DFT results

crystal	space group	theory	wavenumber of the lowest-lying optical phonon at the Brillouin zone centre (negative if imaginary) [cm-1]
W2CrFe	Fm-3m	DFT (r2SCAN)	162.9